Computed values

Lu₂In [P6₃/mmc]
functional: PBEsol
remark: without LO-TO splitting
highest zone-center phonon frequency: 144 cm⁻¹

CaMgPtGaO6 [R3]
functional: r²SCAN
density: 6.481 g/cm³
mean distance to the nearest neighbour: 2.000 Å
lattice constant a: 5.309 Å
lattice constant c: 13.39 Å
mean distance from Mg to its 6 nearest neighbours: 2.132 Å
mean distance from Ca to its 6 nearest neighbours: 2.362 Å

CoGeSi [P21/m]
functional: r²SCAN
density of states within about 0.2 eV of the Fermi level: 0.288 states/eV per atom
Drude plasma energy (mean over directions): 3.901 eV
resistivity times mean free path, ρλ (mean over directions): 17.58 10⁻¹⁶ Ω m²

BaHOI [P63mc]
functional: PBEsol
volume: 25.3 Å³ per atom